transition-state theory on HSE06-D3(BJ)//r2SCAN+rVV10 predicts that the reaction N-H* + HfCp2Cl2 → N-Hf(C5H5)Cl2* + CpH (HfCp2Cl2 = dichlorobis(cyclopentadienyl)hafnium) on amorphous Si3N4 film surface with NH2 and NH site densities of 4.3 and 4.3 nm⁻², respectively (1.16 nm² surface unit cell, gas-phase pressure of 10 Pa) (remark: r2SCAN+rVV10 missed its lab check on sticking probabilities; a higher saddle may lie on the way; its edge-sharing tetrahedra may be unusually reactive; one patch of a glass that a learned potential made; the adsorbed and transition states count from slightly different forms of the surface; the slab has a lower form; with estimated vibrations) has a log10 of the rate constant of the reaction from the adsorbed state in s⁻¹ (250 °C) of -4.5.

transition-state theory on optB88-vdW//r2SCAN+rVV10 gives the reaction Mo(CO)6 → Mo(CO)6* (between the inhibitors) at a full inhibitor layer of isopropanol (bound by iPrOH → C3H7O* + ½ H2; 4.0 per nm²), less one molecule per cell, on bare (110) face of tungsten (1.48 nm² surface unit cell, gas-phase pressure of 10 Pa) (remark: not checked against measurements; from a constrained structure, not a true saddle; the inhibitors move aside, over an unknown barrier; the top may be a constrained point on the way into the layer; with estimated vibrations) a log10 of the rate constant of the reaction from the adsorbed state in s⁻¹ (250 °C) of 3.8.

transition-state theory on optB88-vdW//r2SCAN+rVV10 gives the reaction Ru(dmbd)(CO)3 → Ru(dmbd)(CO)3* (between the inhibitors; Ru(dmbd)(CO)3 = tricarbonyl(2,3-dimethylbutadiene)ruthenium) at a full inhibitor layer of acetylacetone (enol) (bound by Hacac → C5H7O2* + ½ H2; 2.5 per nm²), less one molecule per cell, on bare (0001) face of ruthenium (1.57 nm² surface unit cell, gas-phase pressure of 10 Pa) (remark: not checked against measurements; from a constrained structure, not a true saddle; the top may be a constrained point on the way into the layer; with estimated vibrations) a log10 of the rate constant of the reaction from the adsorbed state in s⁻¹ (250 °C) of 8.1.

transition-state theory on rev-vdW-DF2//r2SCAN+rVV10 gives the reaction MoO2Cl2 → MoO2Cl* + Cl* at a full inhibitor layer of CF3COOH (bound by CF3COOH → C2O2F3* + ½ H2; 5.6 per nm²) on bare TiN(100) (1.78 nm² cell, gas at 10 Pa) (remark: not checked against measurements; a higher saddle may lie on the way; its electronic state is in doubt; with estimated vibrations) a log10 of the rate constant of the reaction from the adsorbed state in s⁻¹ (400 °C) of -13.9.

transition-state theory on optB88-vdW//r2SCAN+rVV10 gives the reaction O-H* + Mo(MeCp)(CO)2(NO) → O-Mo(CO)2(NO)* + MeCpH (Mo(MeCp)(CO)2(NO) = dicarbonyl(methylcyclopentadienyl)(nitrosyl)molybdenum) at a full inhibitor layer of bis(dimethylamino)dimethylsilane (bound by SiMe2(NMe2)2 + H* → SiC4H12N* + C2H7N; 1.8 per nm²), less one molecule per cell, on amorphous Al2O3 with 7.2 OH per nm² (1.11 nm² cell, gas at 10 Pa) (remark: not checked against measurements; one patch of a glass that a learned potential made; the slab has a lower form; with estimated vibrations) a log10 of the rate constant of the reaction from the adsorbed state in s⁻¹ (250 °C) of -0.7.

transition-state theory on optB88-vdW//r2SCAN+rVV10 gives the reaction O-H* + HfCl4 → O-HfCl3* + HCl at a full inhibitor layer of butylphosphonic acid (bound by BuPO3H2 + OH* → PC4H10O3* + H2O; 4.5 per nm²) on m-ZrO2(-111) hydroxylated with 4.5 bridging OH nm⁻² (1.33 nm² surface unit cell, gas-phase pressure of 10 Pa) (remark: not checked against measurements; from a constrained structure, not a true saddle; the reference layer relaxed to a lower form; with estimated vibrations) a log10 of the rate constant of the reaction from the adsorbed state in s⁻¹ (250 °C) of -33.8.

transition-state theory on HSE06-D3(BJ)//r2SCAN+rVV10 predicts that the reaction O-H* + SiH2I2 → O-SiHI2* + H2 on methylated amorphous SiO2 (a model of SiOCH), with 2.8 Si-CH3 and 1.4 OH per nm² (1.45 nm² cell, gas at 10 Pa) (remark: r2SCAN+rVV10 missed its lab check on sticking probabilities; one patch of a glass that a learned potential made; the slab may have a lower form; with estimated vibrations) has a log10 of the rate constant of the reaction from the adsorbed state in s⁻¹ (250 °C) of -3.1.

transition-state theory on ωB97M-V//r2SCAN+rVV10 predicts that the reaction Hf(MeCp)2Me(OMe) → Hf(MeCp)2(OMe)* + Me* (Hf(MeCp)2Me(OMe) = methoxo(methyl)bis(methylcyclopentadienyl)hafnium) on a-HfO2 with a surface OH coverage of 6.7 per nm² (1.19 nm² surface unit cell, gas-phase pressure of 10 Pa) (remark: r2SCAN+rVV10 missed its lab check on sticking probabilities; a lower path may exist; one patch of a glass that a learned potential made; other bonds change too; with estimated vibrations) has a log10 of the rate constant of the reaction from the adsorbed state in s⁻¹ (250 °C) of -5.3.

transition-state theory on optB88-vdW//r2SCAN+rVV10 gives the reaction HfCl4 → HfCl4* (between the inhibitors) at a full inhibitor layer of 3-hexyne (bound by hexyne + H* → C6H11*; 2.7 per nm²) on a-TiO2 with a surface OH coverage of 4.1 per nm² (1.46 nm² surface unit cell, gas-phase pressure of 10 Pa) (remark: not checked against measurements; a lower path may exist; from a constrained structure, not a true saddle; one patch of a glass that a learned potential made; the top may be a constrained point on the way into the layer; with estimated vibrations) a log10 of the rate constant of the reaction from the adsorbed state in s⁻¹ (250 °C) of -1.7.

transition-state theory on optB88-vdW//r2SCAN+rVV10 gives the reaction Ru(dmbd)(CO)3 → Ru(dmbd)(CO)2* + CO* (Ru(dmbd)(CO)3 = tricarbonyl(2,3-dimethylbutadiene)ruthenium) at a full inhibitor layer of butylphosphonic acid (bound by BuPO3H2 → PC4H10O3* + ½ H2; 5.4 per nm²) on bare Cu(111) (1.48 nm² cell, gas at 10 Pa) (remark: not checked against measurements; a surface atom is drawn up, over an unknown barrier; from a constrained structure, not a true saddle; the inhibitors move aside, over an unknown barrier; with estimated vibrations) a log10 of the rate constant of the reaction from the adsorbed state in s⁻¹ (250 °C) of -24.1.